[DFT (r2SCAN)] C6 Nb5 Ta1 (C2/m, No. 12): ρ_calc = 8.84 g cm⁻³, energy above the lowest-energy combination of other phases = 10 meV atom⁻¹, cohesive energy (E_coh) = 7.80 eV per atom, D(EF) = 0.33 per eV per atom